Formula  Space group  Method  Result
RbNaFe2I8  P-3  r2SCAN+U+rVV10  in-plane (ab) hole effective mass 3.7 m0; hole effective mass along the c axis 5.1 m0
BeGd₂EuO₅  P2₁/c  r2SCAN shifted to the HSE06 gap  static refractive index n(0) 2.09; high-frequency dielectric constant ε_∞ 4.37; n(589 nm) 2.18; optical anisotropy Δn in the long-wavelength limit 0.054; optical birefringence at 589 nm 0.073; Abbe value 9.9
CaCuTiP₃O₁₂  R3c  r²SCAN  mean Bader atomic volume of calcium 13.1 Å³; mean Bader atomic volume of copper 7.5 Å³; mean Bader atomic volume of titanium 6.8 Å³; mean Bader atomic volume of phosphorus 2.8 Å³; mean Bader atomic volume of oxygen 15.7 Å³
FeSc₂  C2/m  r²SCAN  volume per atom 20.2 Å³ per atom
GaMg₂Li  Fm-3m  r²SCAN  K_0 45 GPa
CrF5  C2/c  r2SCAN+U+rVV10  effective electron mass along a* 5.5 m0; electron effective mass m_e* along the b direction 6.3 m0; electron effective mass along the c axis 7.0 m0
In₂Zn₂CaBa  P-3m1  r²SCAN  plasma energy ħω_p 3.57 eV; √⟨v_F²⟩ 6.05 ×10⁵ m/s; λ × ρ_0 24.9 ×10⁻¹⁶ Ω m²; lowest Drude plasma frequency 3.23 eV; largest principal plasma frequency 3.72 eV; ρλ product along the best axis 23.3 ×10⁻¹⁶ Ω m²
Nb₆CaCs₂Cl₁₈  R-3  r2SCAN+rVV10  shortest Nb–Cl bond length 2.45 Å; shortest Ca–Cl bond length 2.75 Å; shortest Cs–Cl bond length 3.51 Å
ScYLa₂Se₆  P2₁/c  r2SCAN+rVV10  elastic tensor component C11 80.8 GPa; elastic tensor component C12 52.2 GPa; elastic tensor component C13 39.6 GPa; elastic tensor component C22 133 GPa; elastic tensor component C23 47.3 GPa; elastic tensor component C33 99.5 GPa
PdNi₄Sc₅  P4/mmm  r²SCAN  D(E_F) 0.64 per eV per atom
TiIn₃Y₃S₈  R-3m  r2SCAN+rVV10  volume per atom 25.1 Å³ per atom
IrRu₂  Cmcm  r²SCAN  wavelength of the reflectance dip 670 nm; reflectance at the dip minimum 64 %
SmIr2Si2  I4/mmm  r²SCAN  elastic tensor component C11 330 GPa; elastic tensor component C12 145 GPa; elastic tensor component C13 99.6 GPa; elastic tensor component C33 283 GPa; elastic tensor component C44 116 GPa; elastic tensor component C66 154 GPa
CaCuF4  Pnc2  r2SCAN + spin-orbit coupling  spin magnetization μ₀M 0.16 T
MnV₂B₂  Immm  r²SCAN  real part of the dielectric constant at a wavelength of 633 nm -1.3; imaginary permittivity ε″ at 633 nm 22
Sr7CaIr2O12  R32  r²SCAN  rate of change of the band gap with pressure -10.2 meV/GPa; calculated dE_g/d ln V 1.11 eV; calculated derivative of the smallest direct gap with respect to ln V 0.83 eV; d ln M/d ln V 0.07; inverse volume compressibility 109 GPa